{"compound": "Lu2W3O12", "space_group": "Pbcn", "method": "r2SCAN meta-GGA", "E_form [eV atom⁻¹]": -2.83}
{"compound": "AgPN₂", "space_group": "I4̄2d", "method": "r2SCAN+rVV10", "incompressibility [GPa]": 204}
{"compound": "WSi", "space_group": "P4/nmm", "method": "the bands' velocities (r2SCAN, with PBEsol's spin-orbit correction)", "bare plasma frequency from the r2SCAN functional, after any correction for spin-orbit effects [eV]": 3.12}
{"compound": "ScPdP", "space_group": "Pnma", "method": "r2SCAN meta-GGA", "volume per atom [A^3/atom]": 15.8}
{"compound": "DyRh₂Si₂", "space_group": "P4/nmm", "system": "(112)-oriented surface", "method": "r2SCAN meta-GGA", "work function φ [eV]": 4.28}
{"compound": "Pb₂PtO₆", "space_group": "Pnnm", "system": "temperature: 300", "method": "HSE06 hybrid DFT", "κph at 300 K along the most thermally conductive direction, from the BTE at the HSE06 level [W m-1 K-1]": 21.41, "direction-averaged LTC in the isotopically pure limit at 300 K (phonon BTE at the HSE06 level) [W m-1 K-1]": 14.66, "relative weight of the four-phonon channel in the scattering of phonons that carry heat, from HSE06-based Boltzmann transport at 300 K [%]": 5.0, "cutoff MFP giving half of the total lattice thermal conductivity at 300 K by the BTE with the HSE06 hybrid functional [nm]": 117.3, "BTE-calculated a-axis lattice thermal conductivity κL at T = 300 K at the HSE06 level [W m-1 K-1]": 8.80, "phononic thermal conductivity κph parallel to the crystallographic b axis at 300 K from the BTE at the HSE06 level [W m-1 K-1]": 21.41}
{"compound": "Sr₃CaGe₈", "space_group": "R32", "system": "(101̄1)-oriented surface", "method": "r2SCAN meta-GGA", "surface energy γ [J m⁻²]": 0.67}
{"compound": "SrMg₂Ga₂N₄", "space_group": "P4/m", "method": "r2SCAN, of the electrons alone, at long wavelengths", "refractive index anisotropy (Δn)": 0.017, "refraction index": 2.344}